Computed values

[r2SCAN] CaMg2O8Sb2 (space group #147): E_form = -2.13 eV per atom
[r2SCAN] Na6OS2 (space group #164): E_form = -1.24 eV per atom
[PET-OMAD-S (machine-learned potential)] Br2ClK (space group #166): E_form = -0.97 eV per atom
[PET-OMat-S+D3(BJ) (machine-learned potential)] SrPdCl4 (space group I4/mcm): E_form = -1.72 eV per atom
[MACE-MPA-0 (machine-learned potential)] TiW3 (space group #123): E_form = -0.05 eV per atom
[HSE06] Al2CaMg2 (space group #139): E_form = -0.12 eV per atom
[PBEsol] AuIn5Sc (space group #123): E_form = -0.24 eV per atom
[LDA] AsBiP2Sc4 (space group #10) (remark: doubtful: it includes the strain energy of another functional's geometry): E_form = -1.29 eV per atom
[PET-OMat-S (machine-learned potential)] NbV2 (space group #227): E_form = -0.06 eV per atom
[PBEsol] AuMg4Sn (space group #97): E_form = -0.23 eV per atom
[optB88-vdW] Se3Sn4Te (space group #47) (remark: doubtful: it includes the strain energy of another functional's geometry): E_form = -0.39 eV per atom
[HSE06] InMg2Rh3 (space group #123) (remark: doubtful: it includes the strain energy of another functional's geometry): E_form = -0.67 eV per atom
[r2SCAN] AlBaGaO4 (space group #1): E_form = -2.88 eV per atom
[r2SCAN+D3(BJ)+SOC] Br4Cs3Fr (space group #65): E_form = -2.16 eV per atom
[HSE06] Cu2LaNi (space group #160) (remark: doubtful: it includes the strain energy of another functional's geometry): E_form = -0.18 eV per atom
[revTPSS] HgO3Sr2 (space group #166) (remark: doubtful: it includes the strain energy of another functional's geometry): E_form = -2.02 eV per atom
[WC] CaGa6Zn (space group #123) (remark: doubtful: it includes the strain energy of another functional's geometry): E_form = -0.16 eV per atom
[PET-OMAD-S (machine-learned potential)] HfZr3 (space group #25): E_form = 0.00 eV per atom
[LDA] CuInNbNi (space group #216): E_form = -0.09 eV per atom
[MACE-MPA-0 (machine-learned potential)] Fe3MgSn2 (space group #191): E_form = 0.09 eV per atom
[PBEsol] CrNi8V (space group #83): E_form = -0.11 eV per atom
[PET-OMat-S (machine-learned potential)] Al2B (space group #164): E_form = 0.02 eV per atom
[LDA] Ga3Mg2Ru (space group #166): E_form = -0.32 eV per atom
[PET-OMat-S (machine-learned potential)] Pd2Ag2Zn (space group I4/mmm): E_form = -0.30 eV per atom
[r2SCAN+D3(BJ)] Cs2K2BeAs2 (space group R-3m): E_form = -0.55 eV per atom
[BEEF-vdW] BrOSc (space group #74): E_form = -2.78 eV per atom
[HSE06] AlGa6La (space group #123): E_form = -0.34 eV per atom
[PBEsol] AgAsO4Zn (space group #82): E_form = -1.09 eV per atom
[GAM] Cd4SeTe3 (space group #65): E_form = -0.16 eV per atom
[HSE06+D3(BJ)] Bi3In4S4Sb (space group #1) (remark: doubtful: it relaxed to a cell whose proportions differ from the given one's by over 8%): E_form = -0.43 eV per atom
[PET-MAD-S 1.6 (machine-learned potential)] Ag2Rh5 (space group #139): E_form = 0.07 eV per atom
[HSE06] CaSb (space group P63/mmc) (remark: doubtful: it includes the strain energy of another functional's geometry): E_form = -0.99 eV per atom